First-principles data

LiMgHgAs (F-43m, cubic) was studied in SCAN+rVV10, where its theoretical direct band gap equals 0.165 eV. Within PET-MAD-S 1.6 (machine-learned potential), MgZn₂Cd₃Se₃Te₃ (Cm, monoclinic) is found to have a formation energy from the elements of -0.7 eV atom⁻¹.